* In$_{4}$PAsSb$_{2}$ (space group P3m1, no. 156): DFT (PBEsol) E$_{f}$ -0.09 eV/atom